DFT results

Task: estimate the r2SCAN+rVV10 result for La-doped, O-deficient tetragonal Hf$_{0.5}$Zr$_{0.5}$O$_2$ (P42/nmc) with La on 6.25% of cation sites and compensating vacancies on 1.56% of O sites (on a (111) polar-phase template at +1% epitaxial strain, in its own energetically favored orientation, one Hf$_{15}$Zr$_{15}$La$_2$O$_{63}$ quasirandom configuration) (remark: the tetragonal cell is distorted, and is tetragonal only on average).
Answer: effective number of nearest neighbors of La 7.5, average length of bonds to La 2.436 Å, effective number of nearest neighbors of Hf 6.3, average length of bonds to Hf 2.126 Å, effective number of nearest neighbors of Zr 6.6 and average length of bonds to Zr 2.152 Å